YCrO3 [Pnma], spins alternating (010) planes by DFT (PBE) → mass density 5.636 g/cm³, mean nearest-neighbour distance 2.046 Å; vs lab value: YCrO3 (Pnma): density = 5780 kg/m³
Sc3Al2N5 [I4/mmm] by DFT (PBE) → mass density 4.114 g/cm³, mean nearest-neighbour distance 2.122 Å, unit-cell parameter a 3.100 Å, lattice parameter c 21.75 Å, mean distance between the aluminum site and the 6 closest atoms 2.169 Å
PbZnS2 [No. 115] by DFT (r2SCAN) → mass density 5.289 g/cm³, mean nearest-neighbour distance 2.489 Å, unit-cell parameter a 4.060 Å, lattice parameter c 6.413 Å, mean distance between the lead site and the 4 closest atoms 2.833 Å
W5B2Si [I4/mcm] by DFT (PBEsol) → mass density 16.06 g/cm³, mean nearest-neighbour distance 2.330 Å, unit-cell parameter a 6.044 Å, lattice parameter c 10.97 Å, mean first-shell distance at the W site 2.564 Å
B6As (boron subarsenide) [No. 166] by DFT (PBE) → mass density 3.563 g/cm³, mean nearest-neighbour distance 1.790 Å, unit-cell parameter a 6.154 Å, lattice parameter c 11.92 Å, mean distance between the arsenic site and the 3 closest atoms 2.006 Å; vs lab value: density = 3.59 g/cm³ (boron carbide type, rhombohedral, 300 K, pycnometric), a = 6.142, c = 11.892 Å (rhombohedral, hexagonal axes)
Sn2TeS [No. 123] by DFT (PBE) → mass density 5.622 g/cm³, mean nearest-neighbour distance 3.082 Å, unit-cell parameter a 4.359 Å, lattice parameter c 6.172 Å, mean distance between the tin site and the 6 closest atoms 3.084 Å
Ti (titanium) [No. 225] by DFT (PBEsol) → mass density 4.758 g/cm³, mean nearest-neighbour distance 2.869 Å, unit-cell parameter a 4.058 Å, minimum nearest-neighbour distance for Ti 2.869 Å; vs lab value: Ti (fcc, Fm-3m): a = 4.116 Å (film, nanostructure, nanocrystalline, ECR plasma sputtered on NaCl, X-ray and electron diffraction); Ti (α, hcp, P63/mmc): density = 4.51 g/cm³ (293 K)
ZnSnN2 (zinc tin nitride) [No. 160] by DFT (PBEsol) → mass density 6.546 g/cm³, mean nearest-neighbour distance 2.035 Å, unit-cell parameter a 3.376 Å, lattice parameter c 16.35 Å, mean first-shell distance at the Sn site 2.015 Å
YGaAlN3 [No. 156] by DFT (PBE) → mass density 5.730 g/cm³, mean nearest-neighbour distance 2.182 Å, unit-cell parameter a 3.164 Å, lattice parameter c 7.607 Å, mean distance between the gallium site and the 6 closest atoms 2.195 Å
PtPdMn2 [P4mm] by DFT (PBE) (remark: not the ground state) → mass density 11.98 g/cm³, unit-cell parameter a 2.840 Å, mean distance between the manganese site and the 12 closest atoms 2.686 Å
Zn2Cd2HgSe5 [No. 156] by DFT (PBE) → mass density 5.744 g/cm³, mean nearest-neighbour distance 2.582 Å, unit-cell parameter a 4.251 Å, lattice parameter c 35.13 Å, mean distance between the zinc site and the 4 closest atoms 2.545 Å
gupeiite (triiron silicide) by DFT (PBEsol) → mass density 7.573 g/cm³, mean nearest-neighbour distance 2.406 Å, unit-cell parameter a 5.557 Å, mean distance between the silicon site and the 8 closest atoms 2.406 Å; vs lab value: density = 7.24 g/cm³ (X-ray), a = 5.64 Å
CaLa2TiO6 [No. 148] by DFT (PBE) → mass density 5.496 g/cm³, mean nearest-neighbour distance 2.095 Å, unit-cell parameter a 5.900 Å, lattice parameter c 13.88 Å, mean distance between the calcium site and the 6 closest atoms 2.309 Å
AlGaN2 [No. 51] by rev-vdW-DF2 → mass density 3.361 g/cm³, mean nearest-neighbour distance 1.816 Å, unit-cell parameter a 7.088 Å, b-axis length 3.153 Å, lattice parameter c 5.514 Å, mean distance between the gallium site and the 3 closest atoms 1.852 Å
Mg3Zn3Ga4N8 [No. 5] by DFT (r2SCAN) → mass density 5.186 g/cm³, mean nearest-neighbour distance 1.981 Å, unit-cell parameter a 11.07 Å, b-axis length 6.797 Å, lattice parameter c 5.621 Å, lattice parameter β (conventional cell) 92.24 °
fcc copper by DFT (PBEsol) → mass density 9.222 g/cm³, mean nearest-neighbour distance 2.529 Å, unit-cell parameter a 3.577 Å, mean distance between the copper site and the 12 closest atoms 2.529 Å; vs lab value: density = 8960 kg/m³ (at STP), a = 3.615 Å (fcc, precise measurement)
BaMn2As2 (barium manganese arsenide) [No. 139], under 20 GPa pressure by DFT (PBEsol) → mass density 8.017 g/cm³, mean nearest-neighbour distance 2.454 Å, mean distance between the manganese site and the 4 closest atoms 2.295 Å
SiS2 [P3221] by DFT (PBEsol) → mass density 2.423 g/cm³, mean nearest-neighbour distance 2.148 Å, unit-cell parameter a 5.686 Å, lattice parameter c 6.770 Å, mean distance between the sulfur site and the 2 closest atoms 2.151 Å; vs lab value: SiS2 (Ibam): density = 2020 kg/m³ (298 K)
SnMoSe3Te [No. 156] by r2SCAN+rVV10 → mass density 6.398 g/cm³, mean nearest-neighbour distance 2.736 Å, unit-cell parameter a 3.377 Å, lattice parameter c 15.22 Å, mean distance between the tin site and the 6 closest atoms 3.039 Å
Rh2CuAl5 [No. 6] by DFT (PBEsol) → mass density 6.009 g/cm³, mean nearest-neighbour distance 2.550 Å, unit-cell parameter a 4.416 Å, b-axis length 2.906 Å, lattice parameter c 8.914 Å, lattice parameter β (conventional cell) 102.5 °
SnSi3O8 [No. 156] by DFT (PBEsol) → mass density 2.344 g/cm³, mean nearest-neighbour distance 1.634 Å, unit-cell parameter a 5.440 Å, lattice parameter c 9.150 Å, mean distance between the tin site and the 4 closest atoms 1.881 Å
Ta (tantalum metal) [No. 229] by DFT (PBE) → mass density 16.43 g/cm³, mean nearest-neighbour distance 2.875 Å, unit-cell parameter a 3.319 Å, mean distance between the tantalum site and the 8 closest atoms 2.875 Å; vs lab value: density = 16.67 g/cm³ (bcc, 298 K), a = 3.304 Å
SbAuPdSn [No. 156] by DFT (PBEsol) → mass density 10.60 g/cm³, mean nearest-neighbour distance 2.752 Å, unit-cell parameter a 4.216 Å, lattice parameter c 5.535 Å, mean distance between the antimony site and the 6 closest atoms 2.803 Å
GaCu2Zn [No. 123] by DFT (PBE) → mass density 8.125 g/cm³, mean nearest-neighbour distance 2.617 Å, unit-cell parameter a 3.950 Å, lattice parameter c 3.435 Å, mean distance between the gallium site and the 12 closest atoms 2.676 Å